First-principles data

r2SCAN+rVV10 gives a shorted MIM capacitor with a wurtzite AlN(0001) dielectric and Pt(111) electrodes (8 cation planes thick, fcc Pt strained to fit the film, single domain, with 1/3 O added for each outermost cation at its top interface, polarized away from the top interface) (remark: not checked against measurements; an electrode reconstructed; an interface reacted; an electrode reconstructed in the reference capacitor; includes any change in the interface's reconstruction) an energy relative to the stoichiometric interface (O2 reference at 0 K, uncorrected) of -2.60 eV per O added.

DFT-HSE06 predicts that the complex formed by lithium substituting for aluminum and hafnium substituting for aluminum in aluminum nitride AlN (energetically preferred configuration in each charge state) (remark: not checked against measurements) has a defect relaxation volume for q = 0 of 10.4 Å^3, a dE_f/dε for biaxial strain in the (001) plane, tension positive, q = 0 of -315 meV/%, a strain derivative of the defect formation energy for uniaxial stress along [100] (tensile strain positive), charge state 0, minimum over defect orientations of -122 meV/% and a dE_f/dε for uniaxial stress ∥ [100] (ε > 0 in tension, q = 0, max. over orientations) of -101 meV/%.